[ωB97M-V//ωB97X-D3(BJ)] gaseous NiH(dmamp)⁺, doublet, cation of: (1-dimethylamino-2-methyl-2-propoxo)hydridonickel: ΔE_elec (quartet − doublet) = 0.35 eV